DFT results

## hydroxylated (1̄11) surface of monoclinic HfO₂, bearing 2.3 terminal and 2.3 bridging OH groups per square nanometre, reaction O-H* + HfCl4 → O-HfCl3* + HCl (first ligand exchange), periodic surface cell, 1.31 nm²
r²SCAN+rVV10 results
remark: this method missed its lab check on barriers
ΔE‡_overall, largest rise from any state to a subsequent one, desorption step included: 1.27 eV

## inward diffusion of H at the Si-terminated C49-TiSi2(021) surface, axes a < c < b, the most weakly bound atom of an adsorbed layer of 9.8 H atoms/nm² (8 per cell), with the others left on the surface, from its most stable site on the surface to that up to 2.37 Å deep
RPBE on rescaled rev-vdW-DF2 geometries results
remark: not checked against measurements; the real surface would probably be partly covered by its own adatoms
overall classical barrier height (ZPE excluded): 1.12 eV

## outward diffusion of C at the Ni-terminated δ-Ni₂Si(100) surface, b < a < c, C coverage 1.9 nm⁻², from the lowest-energy site at 2.15–4.3 Å depth to that at ≤ 2.15 Å
RPBE on rescaled rev-vdW-DF2 geometries results
remark: not checked against measurements; the saddle leads to a state with a displaced host atom
overall classical barrier height (ZPE excluded): 0.58 eV

## penetration of atomic fluorine into the silicon-terminated (111) surface of NiSi₂, 5 F adatoms per cell (9.8 per nm²), the least tightly bound one going from its lowest-energy adsorbed state to its lowest-energy absorbed state up to 2.58 Å deep, the rest staying on the surface
r²SCAN+rVV10 on rescaled rev-vdW-DF2 geometries results
remark: not checked against measurements; metastable, as a structure with another adatom moved lies lower; a lower minimum on the outer side makes the barrier from there higher; the saddle leads to a state with another adatom moved
overall classical barrier height (ZPE excluded): 2.56 eV

## β-Si₃N₄(0001) surface with 6.0 NH₂/nm² and 6.0 NH/nm², reaction N-SiH2(NHtBu)* + H → N-SiH2* + tBuNH2 (ligand's removal by a hydrogen atom; following N-H* + SiH2(NHtBu)2 → N-SiH2(NHtBu)* + tBuNH2; the grafted Si is bonded to one NH of the surface), slab area 1.50 nm² per cell
HSE06-D3(BJ)//r²SCAN+rVV10 with a ωB97M-V cluster correction results
remark: not checked against measurements; includes a rearrangement after desorption; the saddle covers only part of the step
effective activation barrier E_eff (maximum height of any state above any preceding state, desorption included): 0.57 eV

## penetration of atomic hydrogen into the silicon-terminated (110) surface of Mo₃Si, H coverage 10.3 nm⁻² (7 per cell), least strongly bound atom, lowest-energy subsurface site at depth ≤ 2.15 Å → lowest-energy site at depth 2.15–4.3 Å, others stay on the surface
r²SCAN+rVV10 on rescaled rev-vdW-DF2 geometries results
remark: not checked against measurements
overall classical barrier height (ZPE excluded): 0.82 eV

## C diffusing outward at the Ru(101̄1) surface, 1.5 C/nm², subsurface (≤ 2.15 Å deep) → surface, most stable site of each
r²SCAN+rVV10 on rescaled rev-vdW-DF2 geometries results
remark: the same calculation in rev-vdW-DF2 missed its lab check
overall classical barrier height (ZPE excluded): 0.00 eV

## outward diffusion of H at the ferromagnetic Ni(111) surface, the most weakly bound atom of an adsorbed layer of 10.5 H atoms/nm² (5 per cell), with the others left on the surface, from its most stable site 2.15 to 4.3 Å deep to that up to 2.15 Å deep
BEEF-vdW on rescaled rev-vdW-DF2 geometries results
remark: not checked against measurements
overall classical barrier height (ZPE excluded): 0.42 eV